DFT results

DFT (PBEsol) predicts that Cu2CdO4 (I41/a) (+1.5% biaxial strain in the (001) plane) has an E_strain of 2.344 meV per atom and a half-trace of the in-plane stress tensor (compression negative) of 2.898 GPa.